DFT results

We ran MGGAC on TiWC₂ in R3m and found that its DOS near EF (about ±0.2 eV) is 0.051 states/eV per atom. When La2PdCuAl4 in Amm2 is calculated with optB86b-vdW, the DOS near EF (about ±0.2 eV) is 0.449 states/eV per atom. When FeMn3B2 in Fmm2 (+1% biaxial strain in the (001) plane) is calculated with rMS-RPBEl, the DOS near EF (about ±0.2 eV) is 1.030 states/eV per atom, the E_strained − E_unstrained is 2.475 meV/atom and the mean in-plane stress (negative in compression) is 4.322 GPa. We ran DFT-PBEsol on Rh₃Sn in Pm-3m and found that its DOS near EF (about ±0.2 eV) is 1.075 states/eV per atom, its ⟨vF⟩ is 3.196 10⁵ m/s, its G_VRH is 70.97 GPa, its polycrystalline Young's modulus (Hill) is 193.2 GPa, its orientationally averaged unscreened plasma frequency is 4.958 eV and its directionally averaged resistivity–mean free path product is 7.893 10⁻¹⁶ Ω m².